Calculated properties

crystal & symmetry & case & functional & remark & result \\
\hline
trigonal ZrMn$_{2}$O$_{6}$ & P-31m & 7.5 GPa & MACE-MPA-0 (machine-learned potential) & not the ground state & lowest q = 0 optical phonon frequency ν$_{opt}$ (minus sign if imaginary) 165.2 1/cm \\
rhombohedral ordered Al$_{0.5}$In$_{0.5}$S & R-3m & - & optB88-vdW & - & lowest q = 0 optical phonon frequency ν$_{opt}$ (minus sign if imaginary) 41.68 1/cm \\
tetragonal LaIr$_{2}$Al$_{2}$B & P4/mmm & - & MACE-MPA-0 (machine-learned potential) & - & lowest q = 0 optical phonon frequency ν$_{opt}$ (minus sign if imaginary) 18.63 1/cm \\
La2NiTe & R-3m & on the lattice of La2PtTe & DFT-PBEsol & - & lowest q = 0 optical phonon frequency ν$_{opt}$ (minus sign if imaginary) 60.48 1/cm \\
trigonal Sn$_{2}$Pb$_{5}$Si & P3m1 & - & PET-OMat-S (machine-learned potential) & - & lowest q = 0 optical phonon frequency ν$_{opt}$ (minus sign if imaginary) 11.15 1/cm \\
KSr2Ca3 & P4/mmm & - & DFT-PBEsol & - & lowest q = 0 optical phonon frequency ν$_{opt}$ (minus sign if imaginary) 39.85 1/cm; ρ$_{ab}$ (phonon-limited, 300 K) 17.91 μΩ cm; c-axis resistivity due to electron-phonon scattering at 300 K 27.24 μΩ cm; electron-phonon coupling strength λ 0.122; electron mean free path (EMFP) at 300 K 14.87 nm \\
tetragonal Pt$_{5}$Cd & P4/mmm & - & DFT-PBEsol & - & lowest q = 0 optical phonon frequency ν$_{opt}$ (minus sign if imaginary) 46.98 1/cm \\
Pt2Mo-type MoNi$_{2}$ & - & -4.5% (001) biaxial strain & DFT-PBEsol & - & lowest q = 0 optical phonon frequency ν$_{opt}$ (minus sign if imaginary) 185.5 1/cm \\
NaAlAsH & P63mc & at 9 GPa & DFT-HSE06 & - & lowest q = 0 optical phonon frequency ν$_{opt}$ (minus sign if imaginary) 85.68 1/cm \\
tetragonal PdCuAl$_{2}$ & P4/mmm & constrained to the PdCuZn$_{2}$ lattice & PET-OMAD-S (machine-learned potential) & - & lowest q = 0 optical phonon frequency ν$_{opt}$ (minus sign if imaginary) 92.32 1/cm \\
Cu5ZnAl2 & Cmmm & - & SevenNet-l3i5 (machine-learned potential) & doubtful: it relaxed to a cell whose proportions differ from the given one's by over 8% & lowest q = 0 optical phonon frequency ν$_{opt}$ (minus sign if imaginary) 81.96 1/cm \\
rhombohedral ordered Hg$_{0.75}$Zn$_{0.25}$Se & R3m & +1% (11-20) biaxial strain & MACE-MPA-0 (machine-learned potential) & - & lowest q = 0 optical phonon frequency ν$_{opt}$ (minus sign if imaginary) 19.83 1/cm \\
MoSi2-type Au$_{2}$Al & - & -1% (001) biaxial strain & DFT-HSE06 & - & lowest q = 0 optical phonon frequency ν$_{opt}$ (minus sign if imaginary) 86.57 1/cm \\
rhombohedral NaBa$_{2}$AgBr$_{6}$ & R3 & 0.5 GPa & DFT-r2SCAN & - & lowest q = 0 optical phonon frequency ν$_{opt}$ (minus sign if imaginary) 44.26 1/cm; one-third of the trace of the high-frequency dielectric tensor 3.196; zero-frequency electronic refractive index (directional average) 1.788; refractive index difference n$_{e}$ − n$_{o}$ -0.028 \\
CoAlSi & P21/m & - & HSE03 & - & lowest q = 0 optical phonon frequency ν$_{opt}$ (minus sign if imaginary) 186.6 1/cm \\
monoclinic KTl$_{2}$InBr$_{4}$ & P2/m & -2.4% (100) biaxial strain & DFT-PBEsol & - & lowest q = 0 optical phonon frequency ν$_{opt}$ (minus sign if imaginary) 14.97 1/cm; one-third of the trace of the high-frequency dielectric tensor 4.974; zero-frequency electronic refractive index (directional average) 2.230 \\
Ga5PAs3Sb & Imm2 & - & PET-OMAD-S (machine-learned potential) & - & lowest q = 0 optical phonon frequency ν$_{opt}$ (minus sign if imaginary) 51.38 1/cm \\
tetragonal Ti$_{8}$Fe$_{3}$Ni & P422 & constrained to the Zr$_{8}$Fe$_{3}$Ni lattice & DFT-PBEsol & - & lowest q = 0 optical phonon frequency ν$_{opt}$ (minus sign if imaginary) 59.42 1/cm \\
monoclinic Ag$_{2}$PbCl$_{4}$ & C2/m & - & PET-MAD-S 1.6 (machine-learned potential) & - & lowest q = 0 optical phonon frequency ν$_{opt}$ (minus sign if imaginary) 25.36 1/cm \\
tetragonal TiNbRu$_{4}$Al$_{2}$ & P4/mmm & - & DFT-PBEsol & - & lowest q = 0 optical phonon frequency ν$_{opt}$ (minus sign if imaginary) 150.7 1/cm; ρ$_{ab}$ (phonon-limited, 300 K) 18.85 μΩ cm; c-axis resistivity due to electron-phonon scattering at 300 K 19.85 μΩ cm; electron-phonon coupling strength λ 0.268; electron mean free path (EMFP) at 300 K 7.645 nm \\
trigonal CsHgBiF$_{6}$ & P3 & - & DFT-r2SCAN & - & lowest q = 0 optical phonon frequency ν$_{opt}$ (minus sign if imaginary) 49.38 1/cm; one-third of the trace of the high-frequency dielectric tensor 3.167; zero-frequency electronic refractive index (directional average) 1.780; refractive index difference n$_{e}$ − n$_{o}$ 0.084 \\
cubic ordered Mg$_{0.25}$Cd$_{0.75}$S & P-43m & - & PET-OMat-S (machine-learned potential) & - & lowest q = 0 optical phonon frequency ν$_{opt}$ (minus sign if imaginary) 55.46 1/cm \\
ZrSn6 & Fm-3m & - & DFT-PBEsol & - & lowest q = 0 optical phonon frequency ν$_{opt}$ (minus sign if imaginary) 28.36 1/cm \\
MgAl2Se4 & Fd-3m & - & DFT-PBEsol & - & lowest q = 0 optical phonon frequency ν$_{opt}$ (minus sign if imaginary) 81.89 1/cm; one-third of the trace of the high-frequency dielectric tensor 6.954; zero-frequency electronic refractive index (directional average) 2.637; refractive index difference n$_{e}$ − n$_{o}$ 0.000 \\